Simulation summary

Crystal; Case; Functional; Remark; ²⁷Al isotropic hyperfine coupling constant [MHz]; Axial part b of the aluminum-27 hyperfine interaction (A∥ = A_iso + 2b) [MHz]
wurtzite aluminum nitride; Zr(Al), charge -1, spin 1, about C3v symmetry, nucleus: Al with 4 N at 1.89 to 1.92 Å, 4.58 Å from the atom with the most spin; PBEsol on HSE06 geometries; the isotropic part lacks core polarization; -1.42; -0.22